| Formula | Space group | Functional | Volume [A^3/atom] |
|---|---|---|---|
| HfGe3O8 | No. 65 | DFT-r2SCAN | 10.1 |